Calculated properties

Hf₂S(101̄0) [P6₃/mmc] deposited on Cu(111) [Fm3̄m], coincidence cell 2 by r²SCAN+rVV10 => work of separation 2.57 J m⁻², minimum distance across the interface d_min 2.14 Å, work function difference (film minus the substrate) -0.582 eV
I41md NbAs(101) on P63/mmc InGaO3(10-10) by r²SCAN+rVV10 (remark: this method failed a lab check: work of separation) => work of separation 1.52 J m⁻²